Calculated properties

The band of the symmetric Si-O stretch of O bonded to C and Si (mixed with the skeletal bend at Si bonded to C and three O; the higher in wavenumber of 2 such; one mode per cell) at the reacting site after the step O-H* + SiPh(OMe)3 → O-SiPh(OMe)2* + MeOH on (101)-oriented alpha-cristobalite SiO2 with 4.9 Q3 Si-OH surface sites per nm² (simulation cell of 1.6 nm²) was studied in rev-vdW-DF2 (remark: the product may have lower forms), where its mean length of the stretching bonds equals 1.654 Å.

The band of the symmetric Si-Cl stretch of Cl bonded to Si (mixed with the Ge-Si stretch of Si bonded to three Cl and Ge; skeletal bend at Si bonded to three Cl and Ge; one mode per cell) at the reacting site after the step SiCl2(g) + Cl* → SiCl3* (at a surface Ge atom next to Si) on (2×1) phase of Cl-covered Si(001) (simulation cell of 2.4 nm²) was studied in rev-vdW-DF2 (remark: the product may have lower forms), where its mean length of the stretching bonds equals 2.053 Å.